DFT results

WCdMg₂Se₆ (Imm2, orthorhombic) was studied in DFT-r2SCAN, where its hole mass (harmonic mean over directions) equals 0.479 m_e.